r²SCAN+rVV10 run on monoclinic RbUOSe2 (space group P2_1/m, monoclinic) finished: electrons per atom (filled shells, Rb 4p) = 6.0, band centre from the valence band top (filled shells, Rb 4p) = -10.13 eV, electrons per atom (filled shells, U 6d) = 2.1, band centre from the valence band top (filled shells, U 6d) = -3.07 eV, electrons per atom (filled shells, U 5f) = 2.7, band centre from the valence band top (filled shells, U 5f) = -1.25 eV
r²SCAN+rVV10 run on La4Cu3Sb8 (space group I-42m) finished: electrons per atom (filled shells, Sb 5s) = 1.6, band centre from the Fermi level (filled shells, Sb 5s) = -9.27 eV, electrons per atom (filled shells, Sb 5p) = 3.5, band centre from the Fermi level (filled shells, Sb 5p) = -2.61 eV
r2SCAN run on DyPtAs (space group P63/mmc) finished: electrons per atom (filled shells, As 4p) = 3.8, band centre from the Fermi level (filled shells, As 4p) = -3.98 eV
r2SCAN run on orthorhombic Sr3Au2Zn3 (space group Cmcm, orthorhombic) finished: electrons per atom (filled shells, Au 5d) = 9.8, band centre from the Fermi level (filled shells, Au 5d) = -4.81 eV, electrons per atom (filled shells, Zn 3d) = 10, band centre from the Fermi level (filled shells, Zn 3d) = -7.50 eV
r2SCAN run on tetragonal Ca4RhP (space group P4/mmm, tetragonal) finished: electrons per atom (filled shells, Rh 4d) = 9.1, band centre from the Fermi level (filled shells, Rh 4d) = -1.86 eV, electrons per atom (filled shells, P 3p) = 5.0, band centre from the Fermi level (filled shells, P 3p) = -2.82 eV
r²SCAN+U run on gillespite (BaFeSi4O10) finished: electrons per atom (filled shells, Ba 5p) = 5.9, band centre from the valence band top (filled shells, Ba 5p) = -11.55 eV, electrons per atom (filled shells, Fe 3d) = 6.1, band centre from the valence band top (filled shells, Fe 3d) = -3.21 eV, electrons per atom (filled shells, Si 3p) = 0.9, band centre from the valence band top (filled shells, Si 3p) = -6.35 eV
r2SCAN run on tetragonal Sr2Pt3Ga4Al (space group P-4m2, tetragonal) finished: electrons per atom (filled shells, Al 3p) = 2.3, band centre from the Fermi level (filled shells, Al 3p) = -3.55 eV
r²SCAN+rVV10 run on hexagonal zirconium diselenide (ZrSe2) (space group P-6m2, hexagonal) finished: electrons per atom (filled shells, Zr 4d) = 2.7, electrons per atom (filled shells, Se 4p) = 4.5, band centre from the valence band top (filled shells, Se 4p) = -2.56 eV
r²SCAN+U run on orthorhombic LiMnNp2O8 (space group Cmmm, orthorhombic) finished: electrons per atom (filled shells, O 2p) = 4.6, band centre from the valence band top (filled shells, O 2p) = -2.66 eV
r2SCAN run on cubic NiPtZnIn (space group F-43m, cubic) finished: electrons per atom (filled shells, In 5s) = 1.3, band centre from the Fermi level (filled shells, In 5s) = -7.02 eV, electrons per atom (filled shells, In 5p) = 2.7, band centre from the Fermi level (filled shells, In 5p) = -4.22 eV
r2SCAN run on V4WMo (space group F-43m) finished: electrons per atom (filled shells, V 3d) = 4.0, band centre from the Fermi level (filled shells, V 3d) = -1.84 eV, electrons per atom (filled shells, W 5d) = 4.9, band centre from the Fermi level (filled shells, W 5d) = -2.35 eV, electrons per atom (filled shells, Mo 4d) = 5.2, band centre from the Fermi level (filled shells, Mo 4d) = -2.35 eV
r2SCAN run on tetragonal Sc3Cu2 (space group P4/mmm, tetragonal) finished: electrons per atom (filled shells, Sc 3d) = 1.9, band centre from the Fermi level (filled shells, Sc 3d) = -1.52 eV, electrons per atom (filled shells, Cu 3d) = 9.7, band centre from the Fermi level (filled shells, Cu 3d) = -3.37 eV
r2SCAN run on monoclinic Ca2Ru2As2N (space group C2/m, monoclinic) finished: electrons per atom (filled shells, N 2p) = 4.2, band centre from the Fermi level (filled shells, N 2p) = -5.55 eV
r2SCAN run on tetragonal LaIr2Zn2B (space group P4/mmm, tetragonal) finished: electrons per atom (filled shells, Zn 3d) = 9.9, band centre from the Fermi level (filled shells, Zn 3d) = -7.38 eV, electrons per atom (filled shells, B 2p) = 2.5, band centre from the Fermi level (filled shells, B 2p) = -4.62 eV
r2SCAN run on tetragonal MnRhPt2 (space group P4/mmm, tetragonal) finished: electrons per atom (filled shells, Mn 3d) = 5.5, band centre from the Fermi level (filled shells, Mn 3d) = -2.91 eV, electrons per atom (filled shells, Rh 4d) = 8.3, band centre from the Fermi level (filled shells, Rh 4d) = -2.55 eV, electrons per atom (filled shells, Pt 5d) = 8.9, band centre from the Fermi level (filled shells, Pt 5d) = -3.71 eV
r²SCAN+U run on monoclinic NiGa2MoO6 (space group C2/c, monoclinic) finished: electrons per atom (filled shells, Ni 3d) = 8.2, band centre from the valence band top (filled shells, Ni 3d) = -3.06 eV, electrons per atom (filled shells, Ga 4s) = 0.5, band centre from the valence band top (filled shells, Ga 4s) = -6.92 eV, electrons per atom (filled shells, Ga 4p) = 0.7, band centre from the valence band top (filled shells, Ga 4p) = -4.85 eV